Computed values

Formula & System & Theory & Distance from the Ru atom to its nearest neighbour, As (charge -2) [Å] & Displacement of the Ru atom from the lattice site (charge -2) [Å] \\
\hline
CuAu-ordered GaAlAs₂ & ruthenium at the gallium position (Ru(Ga)), an ordered alloy & DD-RSH-CAM & 2.45 & 0.01 \\